* Ba8Zr3Sb4O24 (space group I4/mmm): r2SCAN meta-GGA electrons per atom (filled shells, Ba 5p) 5.9, band centre from the valence band top (filled shells, Ba 5p) -10.36 eV, electrons per atom (filled shells, Zr 4d) 1.9, band centre from the valence band top (filled shells, Zr 4d) -3.08 eV, electrons per atom (filled shells, Sb 5s) 0.7, band centre from the valence band top (filled shells, Sb 5s) -7.47 eV